v2-sregTM predicts that NbPd2Al [P4/mmm] (at 2 gigapascals) has a near-Fermi-level density of states (DOS, window half-width ≈ 0.2 eV) of 0.589 states/eV per atom and a mean Fermi velocity ⟨vF⟩ of 4.701 10⁵ m/s. OFR2 predicts that ScIrSi3 [I4mm] has a near-Fermi-level density of states (DOS, window half-width ≈ 0.2 eV) of 0.294 states/eV per atom. PBEsol predicts that Sc2RuNi [P4/mmm] (remark: doubtful) has a near-Fermi-level density of states (DOS, window half-width ≈ 0.2 eV) of 0.413 states/eV per atom and a mean Fermi velocity ⟨vF⟩ of 3.862 10⁵ m/s. BEEF-vdW gives LaNi2P2 [I4/mmm] (using the ZrNi2P2 cell parameters) a near-Fermi-level density of states (DOS, window half-width ≈ 0.2 eV) of 0.308 states/eV per atom.